| formula | space group | functional | remark | aa component of the squared intraband plasma frequency, (ħω_p,aa)² [eV²] | (ħω_p,b)² [eV²] | square of the intraband plasma energy along the c axis [eV²] |
|---|---|---|---|---|---|---|
| GaPtSc | #62 | DFT-r2SCAN | not checked against measurements | 30.4 | 21.2 | 13.6 |